Simulation summary

With PBE, we obtain for H substituting for O (next to 2 Ti) in BaTiO3 in Amm2 (5.56% H) a calculated largest energy gap near the Fermi level of 1.931 eV and a calculated gap between the highest occupied and lowest unoccupied levels of 0.000 eV. In experiments on undoped BaTiO3 (tetragonal, P4mm), the band gap is 3.2 eV (approximate).
With PET-MAD-S 1.6 (machine-learned potential), we obtain for TiSiC2 in R3m a frequency of the lowest Γ-point optical mode (negative values denote imaginary frequencies) of 196.1 cm^-1.
Calculations on a neutral sulfur vacancy (V_S) in a sheet of WSSe (periodic cell with 36 atoms) with PBEsol (remark: doubtful) yield an EA of 4.43 eV.
Calculations on a neutral O interstitial in alpha-Al2S3 in P61 (30-atom cell) with HSE06@PBE yield a calculated largest energy gap near the Fermi level of 4.013 eV and a calculated gap between the highest occupied and lowest unoccupied levels of 4.013 eV. Experiment gives undoped Al2S3 (P61) a band gap of 4.1 eV.
With PBEsol, we obtain for the Ga2AsCl (010) surface in Pmn2_1 (8.4 Å thin film) (remark: doubtful: the cell's symmetry or starting geometry may have kept it from a lower structure) a nearest-neighbor distance averaged over all atoms of 2.475 Å, a film thickness (nucleus to nucleus) of 8.289 Å and a shortest interatomic distance of 2.421 Å.
Calculations on C substituting for N in AlBNP in P-6m2 (1 in 12) with PBE+D3(BJ) yield a net magnetic moment of the simulation cell (spin only) of 1 μ_B and a max. atomic spin moment ms of 0.372 μ_B.
With PBE, we obtain for Pd3Mg3Sn2 in Pmm2 a density of electronic states g(E) within roughly 0.4 eV on either side of the Fermi level of 0.317 states/eV per atom.
With PBE, we obtain for the In3P2As (100) surface in I-4m2 (8.5 Å thin film) an ionization potential of 5.08 eV.
Calculations on the (100) surface of Li3Cl2I in I4/mmm (9.7 Å film) with LDA (remark: doubtful: the cell's symmetry or starting geometry may have kept it from a lower structure) yield a specific surface energy of 0.28 J/m2.
Calculations on a two-dimensional crystal of BiSbSe3 with PBEsol+D3(BJ) yield an EA of 5.12 eV.
With PBE, we obtain for FeCo2Pd in P4mm a magnetic moment per atom of 1.63 μ_B/atom.
Calculations on the PbWS4 (001) surface in I4_1/a (15.5 Å thin film) with r2SCAN yield a calculated energy gap of 1.02 eV.
Calculations on Fe3PtPd4Ni4 in Pm with SevenNet-0 (machine-learned potential) yield an enthalpy of formation of -0.03 eV/atom.
With PBEsol, we obtain for the Pt4GeSi (010) surface in C2/m (4.0 Å thin film) a work function φ of 5.19 eV.
Calculations on the WC-type NbN (11-20) surface (8.8 Å thin film) with PET-MAD-S 1.6 (machine-learned potential) yield a specific surface energy of 3.32 J/m2.
With PBE, we obtain for the (11-20) surface of Cr3TaCN3 in P3m1 (5.5 Å film) (remark: doubtful: it includes the strain energy of another functional's geometry) a specific surface energy of 2.35 J/m2.